Calculated properties

adsorbed SiCH₃ on the Si-terminated (10-12) surface of TaSi₂ at a preadsorbed Si coverage of 11.8 atoms nm⁻² (1.53 nm² surface supercell) was studied in rev-vdW-DF2 (remark: the surface itself rearranges), where its nearest-neighbour distance from adsorbate Si to surface Si equals 2.34 Å, its r(C–H) within the adsorbate equals 1.10 Å and its r(C–Si) within the adsorbate equals 1.89 Å.
Within rev-vdW-DF2, Cl-precovered (10.3 atoms/nm²), Si-terminated C54-TiSi₂(111) with adsorbed SiH₂I (1.36 nm² surface supercell) (remark: the surface itself rearranges; the layer rearranges into a lower form than its reference; the layer has a lower arrangement that the search missed; may include a further rebuilding of the surface) is found to have a nearest-neighbour distance from adsorbate Si to surface Si of 2.42 Å, a r(Si–H) within the adsorbate of 1.49 Å and a r(Si–I) within the adsorbate of 2.46 Å.